{"formula": "cyclo-C(CH2CH3)(O)CHCHCHCH adsorbed on Mo(110)", "xc": "rev-vdW-DF2", "minimum bond length from adsorbed-species oxygen to surface molybdenum [Å]": 2.10, "minimum bond length from adsorbed-species carbon to surface molybdenum [Å]": 2.15, "longest C-C bond length in the adsorbate [Å]": 1.54, "C-O bond length of the adsorbed species [Å]": 1.48}